Calculated properties

We ran r²SCAN+U on monoclinic CsMnF₄·2H₂O [C2/c] and found that its electrons per atom (filled shells, Cs 5p) is 6.0, its band centre from the valence band top (filled shells, Cs 5p) is -6.05 eV, its electrons per atom (filled shells, Mn 3d) is 4.8, its band centre from the valence band top (filled shells, Mn 3d) is -3.42 eV, its electrons per atom (filled shells, O 2p) is 5.1 and its band centre from the valence band top (filled shells, O 2p) is -4.09 eV.
We ran r²SCAN+rVV10 on hexagonal Ac₂INi₂ [P-6m2] and found that its electrons per atom (filled shells, Ac 6d) is 2.3, its band centre from the Fermi level (filled shells, Ac 6d) is -2.54 eV, its electrons per atom (filled shells, Ac 5f) is 0.4, its band centre from the Fermi level (filled shells, Ac 5f) is -2.54 eV, its electrons per atom (filled shells, Ni 3d) is 8.8 and its band centre from the Fermi level (filled shells, Ni 3d) is -1.87 eV.
We ran r2SCAN meta-GGA on Ga3Bi [P63/mmc] and found that its electrons per atom (filled shells, Ga 4s) is 1.3, its band centre from the Fermi level (filled shells, Ga 4s) is -5.44 eV, its electrons per atom (filled shells, Ga 4p) is 1.8, its electrons per atom (filled shells, Bi 6s) is 1.7, its band centre from the Fermi level (filled shells, Bi 6s) is -10.58 eV and its electrons per atom (filled shells, Bi 6p) is 2.9.
When Na4Tl3CoO8 [R-3m] is calculated with r2SCAN meta-GGA, the electrons per atom (filled shells, O 2p) is 5.0 and the band centre from the valence band top (filled shells, O 2p) is -2.42 eV.
When cubic Cs₂I₆Pt [Fm-3m] is calculated with r²SCAN+rVV10, the electrons per atom (filled shells, Cs 5p) is 6.0, the band centre from the valence band top (filled shells, Cs 5p) is -7.39 eV, the electrons per atom (filled shells, Pt 5d) is 8.7, the band centre from the valence band top (filled shells, Pt 5d) is -3.61 eV, the electrons per atom (filled shells, I 5p) is 5.3 and the band centre from the valence band top (filled shells, I 5p) is -1.62 eV.
When monoclinic Cu₂KSc₃Se₆ [C2/m] is calculated with r2SCAN meta-GGA, the electrons per atom (filled shells, K 3p) is 6.0, the band centre from the valence band top (filled shells, K 3p) is -14.80 eV, the electrons per atom (filled shells, Cu 3d) is 9.7, the band centre from the valence band top (filled shells, Cu 3d) is -2.11 eV, the electrons per atom (filled shells, Sc 3d) is 1.7 and the electrons per atom (filled shells, Se 4p) is 4.8.
We ran r²SCAN+rVV10 on monoclinic C₅H₉NO [P2₁/c] and found that its electrons per atom (filled shells, N 2p) is 3.1 and its band centre from the valence band top (filled shells, N 2p) is -4.26 eV.
We ran r2SCAN meta-GGA on rhombohedral CaIn₁₂Sn₆ [R-3] and found that its electrons per atom (filled shells, In 5s) is 1.3, its band centre from the Fermi level (filled shells, In 5s) is -4.85 eV, its electrons per atom (filled shells, In 5p) is 1.8, its band centre from the Fermi level (filled shells, In 5p) is -3.41 eV, its electrons per atom (filled shells, Sn 5s) is 1.5 and its band centre from the Fermi level (filled shells, Sn 5s) is -6.80 eV.